Computed values

## ThS [Fm-3m]
derived from the RPA on the volume (on r2SCAN's orbitals) results
volumetric thorium density ρ_Th (RPA): 8.42 g cm⁻³

## Th₂AsON [P3m1]
derived from the RPA on the volume (on r2SCAN's orbitals) results
volumetric thorium density ρ_Th (RPA): 7.76 g cm⁻³

## GaTh₅Se₄ [I4/m]
derived from the RPA on the volume (on r2SCAN's orbitals) results
volumetric thorium density ρ_Th (RPA): 7.31 g cm⁻³

## Th₃Ni₂B₂C₃ [I4/mmm]
derived from the RPA on the volume (on r2SCAN's orbitals) results
volumetric thorium density ρ_Th (RPA): 8.01 g cm⁻³

## BiTh₂N₂ [I4/mmm]
derived from the RPA on the volume (on r2SCAN's orbitals) results
volumetric thorium density ρ_Th (RPA): 6.69 g cm⁻³

## Th₅Si₆ [Cmmm]
derived from the RPA on the volume (on r2SCAN's orbitals) results
volumetric thorium density ρ_Th (RPA): 7.60 g cm⁻³

## Th₄CSe₃ [Cmmm]
derived from the RPA on the volume (on r2SCAN's orbitals) results
volumetric thorium density ρ_Th (RPA): 7.87 g cm⁻³

## Th₂AlSi₂ [Immm]
derived from the RPA on the volume (on r2SCAN's orbitals) results
volumetric thorium density ρ_Th (RPA): 6.88 g cm⁻³

## LaTh₂Si₆ [P6/mmm]
derived from the RPA on the volume (on r2SCAN's orbitals) results
volumetric thorium density ρ_Th (RPA): 4.17 g cm⁻³

## BaThN₂ [R3̄m]
derived from the RPA on the volume (on r2SCAN's orbitals) results
volumetric thorium density ρ_Th (RPA): 4.87 g cm⁻³

## Th2N2Te [I4/mmm]
derived from the RPA on the volume (on r2SCAN's orbitals) results
volumetric thorium density ρ_Th (RPA): 7.01 g cm⁻³

## ThRuSi2 [P21/m]
derived from the RPA on the volume (on r2SCAN's orbitals) results
volumetric thorium density ρ_Th (RPA): 5.22 g cm⁻³

## Th4Ge3Se [I4/mmm]
derived from the RPA on the volume (on r2SCAN's orbitals) results
volumetric thorium density ρ_Th (RPA): 7.10 g cm⁻³

## ThGeSe [I4/mmm]
derived from the RPA on the volume (on r2SCAN's orbitals) results
volumetric thorium density ρ_Th (RPA): 5.39 g cm⁻³